crystal  symmetry  functional  calculated band gap [eV]  measured
Li2AuGe  F-43m  r2SCAN meta-GGA  0.00  -
MgPo  F-43m  DD-r2SCANH with spin-orbit coupling  1.71  -
calcium magnesium platinum oxide (Ca₇MgPt₂₄O₄₈)  Cmmm  HSE06 hybrid DFT  1.14  -
Ag₂MgGeO₄  I-4  HSE06 hybrid DFT  1.97  -
chalcopyrite-type BeSiP₂  -  r2SCAN+rVV10  1.41  -
KNaGdTaO5  P4/nmm  HSE06 hybrid DFT  4.86  -
Sr₂P₂Se₆  P2₁/c  r2SCAN+rVV10  2.56  -
strontium lead tantalum oxide (Sr₇PbTa₁₆O₄₈)  Cm  HSEsol  4.21  -
chalcopyrite CdSnAs₂  I-42d  HSE06 hybrid DFT  0.21  band gap 0.26 eV (chalcopyrite, 298 K)
SrPdCu  Pnma  r2SCAN meta-GGA  0.00  -
Ag₂ZnSiTe₄  I-4  DD-RSH-CAM with spin-orbit coupling  1.59  -
V16AsSe15  Cm  HSE06 hybrid DFT  0.38  -
Ca2Cd2Te3Se  C2  HSE06 hybrid DFT  2.68  -
CsAsTeO₆  P312  HSE06 hybrid DFT  4.89  -
Cu₂CdGeTeS₃  Cm  HSE06 hybrid DFT  1.21  -
In26GaP27  F-43m  DD-r2SCANH with spin-orbit coupling  1.56  -
indium aluminum antimonide (In₂AlSb₃)  I-4m2  HSE06 hybrid DFT  0.85  -
C₆H₅ON₂Cl  P2₁/c  HSE06 hybrid DFT  4.86  -
ReSi7O16  P1  HSE06 hybrid DFT  2.31  -
Ca2Sb2S5  P21/c  DD-RSH-CAM with spin-orbit coupling  2.32  -
strontium zinc oxide (SrZn₄O₅)  P3m1  HSE06 hybrid DFT  1.53  -
lead tin selenide (Pb₃₁SnSe₃₂)  Pm-3m  r2SCAN+rVV10  0.40  -
Bi₄As₂S₃  R-3m  HSE06 with spin-orbit coupling  0.00  -
Ag7CuZn16Ga8S32  I-42m  r2SCANh  2.55  -